First-principles data

At the MACE-MPA-0 (machine-learned potential) level, RbScMgBr6 (P312) shows a heat of formation of -1.85 eV atom⁻¹.

At the DFT (LDA) level, CaGa2S2Se2 (Cccm) (remark: doubtful: it includes the strain energy of another functional's geometry) shows a heat of formation of -1.10 eV atom⁻¹.

According to mBEEF, CaLa2In (No. 123) has a heat of formation of -0.26 eV atom⁻¹.

According to DFT-r2SCAN, Rb2SCl4I2 (I4/mmm) has a heat of formation of -1.09 eV atom⁻¹.